Simulation summary

* H/Ge(100)-(2×1) at one H per dimer atom, tricarbonyl(trimethylenemethane)ruthenium adsorbed, 1.28 nm² cell, gas at 10 Pa: transition-state theory on r²SCAN+rVV10 (remark: not checked against measurements) log10 of the equilibrium fractional coverage by the intact molecule at 250 °C, ignoring reactions -9.6
* amorphous HfO2 with 6.7 OH/nm², HfCl4 adsorbed on a full inhibitor layer of acetylacetone (enol) (bound by Hacac + OH* → C5H7O2* + H2O; 3.3 per nm²), less one molecule per cell,, 1.19 nm² cell: rev-vdW-DF2//r²SCAN+rVV10 (remark: not checked against measurements; one patch of a glass that a learned potential made) molecular ΔE_ads (negative for binding) -0.97 eV
* Cu native-oxide surrogate, Cu2O(100) with 5.6 bridging OH per square nanometer, reaction O-H* + HfCl4 → O-HfCl3* + HCl at a full inhibitor layer of 3-hexyne (bound by hexyne + H* → C6H11*; 2.8 per nm²), 1.43 nm² cell: optB88-vdW//r²SCAN+rVV10 (remark: not checked against measurements; a higher saddle may lie on the way; an unconfirmed saddle) ΔE_TS (vs. separated reactants) -0.26 eV, ΔE‡ (from the adsorbed state) 0.80 eV, TS energy on the inhibited surface relative to that on the uninhibited surface, each at its best site 0.42 eV
* amorphous Si3N4 with 4.3 NH2 and 4.3 NH per nm², MoO2Cl2 adsorbed on a full inhibitor layer of octylphosphonic acid (bound by OctPO3H2 + NH2* → PC8H18O3* + NH3; 4.3 per nm²), less one molecule per cell,, 1.16 nm² cell: ωB97M-V//r²SCAN+rVV10 (remark: not checked against measurements; one patch of a glass that a learned potential made; the reference layer relaxed to a lower form; the slab has a lower form) molecular ΔE_ads (negative for binding) -0.59 eV
* bare TiN(100), reaction [C3H4F3S]* + Ru(tmm)(CO)3 → [C3H4F3S]Ru(tmm)(CO)2* + CO (Ru(tmm)(CO)3 = tricarbonyl(trimethylenemethane)ruthenium) at a full inhibitor layer of CF3C2H4SH (bound by CF3C2H4SH → C3H4SF3* + ½ H2; 5.6 per nm²), less one molecule per cell,, 1.78 nm² cell: rev-vdW-DF2//r²SCAN+rVV10 (remark: not checked against measurements; from a constrained structure, not a true saddle; its electronic state is in doubt) ΔE‡ (from the adsorbed state) 4.80 eV
* 4H-SiC(0001) surface with one OH group bonded to each topmost Si, 1.80 nm² cell: HSE06-D3(BJ)//r²SCAN+rVV10 (remark: on the hexagonally stacked one of this polytype's two terraces) E_HOMO − E_vac of the slab -6.27 eV, vacuum-referenced conduction band minimum (CBM) of the slab -2.90 eV
* amorphous Ta2O5 with 4.7 OH per nm², reaction Mo(MeCp)(CO)2(NO) → Mo(MeCp)(CO)(NO)* + CO (Mo(MeCp)(CO)2(NO) = dicarbonyl(methylcyclopentadienyl)(nitrosyl)molybdenum), 1.27 nm² cell: optB88-vdW//r²SCAN+rVV10 (remark: r2SCAN+rVV10 missed its lab check on barriers; one patch of a glass that a learned potential made; other bonds change too; the slab has a lower form) ΔE‡ (from the adsorbed state) 1.43 eV, ΔE_TS (vs. separated reactants) 0.00 eV
* SiO2(101) (α-cristobalite, 4.9 Si-H/nm²), reaction Si-H* + Ru(PhEt)(Et-chd) → Si-Ru(Et-chd)(PhEt·H)* (Ru(PhEt)(Et-chd) = (1-ethyl-1,4-cyclohexadiene)(ethylbenzene)ruthenium), 1.63 nm² cell, gas at 10 Pa: transition-state theory on optB88-vdW//r²SCAN+rVV10 (remark: r2SCAN+rVV10 missed its lab check on sticking probabilities; a lower path may exist; the path runs on past a lower product; the product can fall back, so it assumes a further step that takes 1 s; with estimated vibrations) lg(r_net / s⁻¹) per site, competing pathways excluded, T = 150 °C -18.8, lg(r_net / s⁻¹) per site, competing pathways excluded, T = 250 °C -17.8, lg(r_net / s⁻¹) per site, competing pathways excluded, T = 350 °C -17.1, lg(r_net / s⁻¹) per site, competing pathways excluded, T = 450 °C -16.6